compound & symmetry & system & functional & remark & smallest-magnitude principal value of the ¹⁷⁷Hf hyperfine tensor [MHz] & principal component of A(¹⁷⁷Hf) with the second-largest magnitude [MHz] & largest-magnitude principal value of the ¹⁷⁷Hf hyperfine tensor [MHz] \\
\hline
monoclinic HfO2 & P2_1/c & point defect Mo_Hf, charge -3, spin 1/2, about C1 symmetry, nucleus: Hf with 7 O at 2.04 to 2.26 Å, 3.82 Å from the atom with the most spin & HSE06 & hardly checked against measurements for such a metal; this charge is never the stable one; the isotropic part lacks core polarization & 7.80 & 7.97 & 9.17 \\